DFT results

At the HISS level, rhombohedral ordered Mg₀.₅Cd₁.₅SnO₄ (space group R3̄m) shows a theoretical bandgap of 3.0 eV.
According to HISS, rhombohedral ordered MgS₀.₂₅Se₀.₂₅Te₀.₅ (space group R3m) has a theoretical bandgap of 2.8 eV.
At the DFT-HSE06 level, orthorhombic TiAgCuFr₂S₄ (space group C222) (-1% axial strain in the [010] direction) shows a theoretical bandgap of 2.6 eV.
According to DD-r²SCANH, monoclinic BiLaO₂Se (space group P2₁/m) has a theoretical bandgap of 3.5 eV.